DFT results

crystal, space group, case, theory, remark, result
2H-MoTe2, P63/mmc, "Se on Te's site, in the growth that favours it most, with chemical potentials relative to the elements of -0.67 eV for Se and 0 eV for Te", r²SCAN+rVV10 with HSE06 band edges, not checked against measurements, "E_f(q = 0, E_F = E_VBM) 0.09 eV; ΔH_f (E_F = E_VBM + E_g/2) 0.09 eV"
zinc-blende GaSb, F-43m, "Ta on Ga's site, in the growth that favours it most, with chemical potentials relative to the elements of -0.41 eV for Ta and -0.32 eV for Ga", r²SCAN+rVV10 with HSE06 band edges, an unsure finite-size correction; not checked against measurements, "E_f(q = +1, E_F = E_VBM) 2.82 eV; E_f(q = 0, E_F = E_VBM) 2.87 eV; E_f(q = -1, E_F = E_VBM) 3.95 eV; E_f(q = -2, E_F = E_VBM) 5.38 eV; E_f(q = -4, E_F = E_VBM) 7.00 eV; ΔH_f (E_F = E_VBM + E_g/2) 2.87 eV"
3R-MoS2, R3m, "Na on Mo's site, in the growth that favours it most, with chemical potentials relative to the elements of -1.89 eV for Na and -2.72 eV for Mo", r²SCAN+rVV10 with HSE06 band edges, the defect may not keep this charge in a larger cell; an unsure finite-size correction; not checked against measurements, "E_f(q = -4, E_F = E_VBM) 9.03 eV"
Cu2O, "Pn-3m, #224", "Be_Cu center, in the growth that favours it most, with chemical potentials relative to the elements of -4.38 eV for Be and 0 eV for Cu", r²SCAN with HSE06 band edges, not checked against measurements, "E_f(q = +1, E_F = E_VBM) 1.82 eV; E_f(q = -1, E_F = E_VBM) 5.25 eV; ΔH_f (E_F = E_VBM + E_g/2) 2.84 eV"
beta-SiC, -, "Au_i center, in the growth that favours it most, with chemical potentials relative to the elements of 0 eV for Au", r²SCAN with HSE06 band edges, a lower state may be missing; not checked against measurements, "E_f(q = +2, E_F = E_VBM) 8.72 eV; E_f(q = +1, E_F = E_VBM) 8.25 eV; ΔH_f (E_F = E_VBM + E_g/2) 9.36 eV"
tetragonal perovskite PbTiO3, -, "As_O center, on the 1b site with 1 Ti neighbours at a mean 1.76 Å, in the growth that favours it most, with chemical potentials relative to the elements of -0.01 eV for As and -2.51 eV for O", r²SCAN with HSE06 band edges, not checked against measurements, "E_f(q = +4, E_F = E_VBM) -1.47 eV; E_f(q = +3, E_F = E_VBM) -0.47 eV; E_f(q = +2, E_F = E_VBM) 1.28 eV; E_f(q = +1, E_F = E_VBM) 2.43 eV; E_f(q = 0, E_F = E_VBM) 3.93 eV; E_f(q = -1, E_F = E_VBM) 5.43 eV"
wurtzite AlN, P63mc, "Bi on Al's site, in the growth that favours it most, with chemical potentials relative to the elements of 0 eV for Bi and -2.23 eV for Al", r²SCAN with HSE06 band edges, an unsure finite-size correction; not checked against measurements, "E_f(q = +2, E_F = E_VBM) 1.03 eV; E_f(q = -4, E_F = E_VBM) 27.30 eV"
ZB GaAs, -, "C_As center, in the growth that favours it most, with chemical potentials relative to the elements of 0 eV for C and -0.9 eV for As", r²SCAN with HSE06 band edges, not checked against measurements, "E_f(q = -1, E_F = E_VBM) 2.21 eV; ΔH_f (E_F = E_VBM + E_g/2) 1.53 eV"
anatase TiO2, "I41/amd, #141", "Ru_i center, in the growth that favours it most, with chemical potentials relative to the elements of 0 eV for Ru", r²SCAN with HSE06 band edges, a lower state may be missing; not checked against measurements, "E_f(q = +3, E_F = E_VBM) -6.10 eV; E_f(q = +2, E_F = E_VBM) -3.70 eV; E_f(q = +1, E_F = E_VBM) -0.18 eV; E_f(q = 0, E_F = E_VBM) 2.94 eV"
wurtzite CdS, "P63mc, #186", "Si_S center, in the growth that favours it most, with chemical potentials relative to the elements of 0 eV for Si and -1.57 eV for S", r²SCAN+rVV10 with HSE06 band edges, an unsure finite-size correction; not checked against measurements, "E_f(q = +4, E_F = E_VBM) -0.34 eV"
ZrO2, Pca21, "C on Zr's site, in the growth that favours it most, with chemical potentials relative to the elements of -1.89 eV for C and -8.99 eV for Zr", r²SCAN with HSE06 band edges + a polaron self-interaction correction, not checked against measurements, "E_f(q = +1, E_F = E_VBM) 1.05 eV"
B-Ta2O5, C2/c, "Rh on Ta's site, in the growth that favours it most, with chemical potentials relative to the elements of -0.72 eV for Rh and -8.07 eV for Ta", r²SCAN with HSE06 band edges, not converged with the cell's size; not checked against measurements, "E_f(q = +4, E_F = E_VBM) -0.55 eV"
HfZrO4, Cmmm, "S on O's site, on the 4j site with 2 Hf + 1 Zr neighbours at a mean 2.10 Å, in the growth that favours it most, with chemical potentials relative to the elements of -0.11 eV for S and -2.95 eV for O", r²SCAN with HSE06 band edges, the host itself is unstable; the chemical potentials are unsure; not checked against measurements, "E_f(q = +4, E_F = E_VBM) -5.61 eV; E_f(q = +2, E_F = E_VBM) -1.12 eV; E_f(q = +1, E_F = E_VBM) 0.43 eV; E_f(q = 0, E_F = E_VBM) 1.87 eV; ΔH_f (E_F = E_VBM + E_g/2) 1.87 eV"
quartz (SiO2), "P3221, #154", "Cd_Si center, in the growth that favours it most, with chemical potentials relative to the elements of -1.67 eV for Cd and -6.86 eV for Si", r²SCAN with HSE06 band edges, not converged with the cell's size; an unsure finite-size correction; not checked against measurements, "E_f(q = -2, E_F = E_VBM) 11.78 eV"
InAl7N8, Cm, "As on Al's site, an ordered alloy, on the 2a site with 4 N neighbours at a mean 1.91 Å, with chemical potentials relative to the elements of -0.78 eV for As and -3.06 eV for Al", r²SCAN with HSE06 band edges, not checked against measurements, "E_f(q = +2, E_F = E_VBM) -1.77 eV; E_f(q = +1, E_F = E_VBM) 1.17 eV; E_f(q = 0, E_F = E_VBM) 3.85 eV; E_f(q = -1, E_F = E_VBM) 8.01 eV; E_f(q = -2, E_F = E_VBM) 12.37 eV; ΔH_f (E_F = E_VBM + E_g/2) 2.76 eV"
zinc-blende InSb, F-43m, "Cl on Sb's site, in the growth that favours it most, with chemical potentials relative to the elements of -2.02 eV for Cl and -0.41 eV for Sb", r²SCAN+rVV10 with HSE06 band edges + a hydrogenic model with r²SCAN's band mass, an unsure finite-size correction; not checked against measurements, "E_f(q = +1, E_F = E_VBM) 1.06 eV; E_f(q = 0, E_F = E_VBM) 1.42 eV"